DFT results

[r2SCAN meta-GGA] chalcopyrite BeSiP2 (remark: without LO-TO splitting): highest-frequency Γ mode without LO–TO splitting = 595 cm-1
[r2SCAN meta-GGA] NaAlO2 (Pbca, no. 61) (remark: without LO-TO splitting): highest-frequency Γ mode without LO–TO splitting = 901 cm-1